- Ge3Si5 (Cm), +3% uniaxial strain along [100]: DFT (PBEsol) atomic volume 21.3 A^3/atom